Within DFT-r2SCAN, a (010)-oriented Hf2TaMoSi2 surface (Pmc2_1, no. 26) (16.5 Å film) is found to have an average nearest-neighbour interatomic distance of 2.600 Å, a separation of the film's two opposite outermost atomic planes of 14.85 Å and a closest atom–atom distance of 2.517 Å. Co2Zr2TiGe4 (Cm, no. 8) was studied in DFT-HSE06 (remark: doubtful: it includes the strain energy of another functional's geometry), where its E_mix (ref. Co2Ti3Ge4 and Co2Zr3Ge4, both C2/m) equals -9.477 meV/atom.